First-principles data

- LiSrSb (lithium strontium antimonide) (Pnma): r2SCAN energy needed to release solid antimony 3.40 eV per Sb atom